DFT results

H-terminated Si(111) (one H per top Si atom) with 1.7 HCl per nm² adsorbed, removal of one surface atom as SiHCl2(g), cell area 1.15 nm²; RPBE//r²SCAN+rVV10 (remark: not checked against measurements; a rebuilt layer, which a real surface needn't reach; an upper bound); E_rem, lowest value among the sites found, any ligands sourced from the surface: 2.31 eV
β-SiC, Be_Si defect, total magnetization (μB): 2 for q = 0, 1 for q = -1; DD-r²SCAN (remark: the spin is unsure; the carrier changes its orbital on the way; from an extrapolated curve; such barriers missed their lab check, and real ones can be far lower); nonradiative electron capture barrier in the Marcus approximation, charge state 0 before capture: 1.27 eV; classical barrier to hole trapping by the defect in charge state -1, from configuration-coordinate curves: 0.05 eV; Marcus barrier height for hole trapping at the defect with charge -1: 0.01 eV